Simulation summary

| Compound | Space group | System | Method | Computed smallest valence-to-conduction band gap at the same k-point [eV] |
|---|---|---|---|---|
| Cs2Zn3ZrF12 | R-3m, No. 166 | biaxially strained by +2.4% in the (0001) plane | DFT-LDA | 3.640 |
| Ti2Sn3O10 | Cmmm, No. 65 | [001]–[010] shear strain: +1.5% | HSE06+D3(BJ) | 3.314 |